Calculated properties

[PBE] InAlN2, (010) film, about 12 Å thick (on the ordered crystal's own axes): electron affinity (EA) = 4.13 eV
[PBE] In3GaN4 (space group P3m1), neutral N vacancy (site 2 of 4), 32-atom cell (remark: doubtful): net magnetic moment of the simulation cell (spin only) = 0.146 μB, largest local magnetic moment (spin contribution) = 0.012 μB
[PBE] Na2ClBr (space group R-3m), neutral Vac_{Cl} defect, 28-atom cell: net magnetic moment of the simulation cell (spin only) = 1 μB, largest local magnetic moment (spin contribution) = 0.013 μB
[LDA] Fe2SeTe (space group Pmmn), (1 0 0)-oriented surface, 5.8 Å film (remark: doubtful: it includes the strain energy of another functional's geometry): surface energy γ = 0.95 J m-2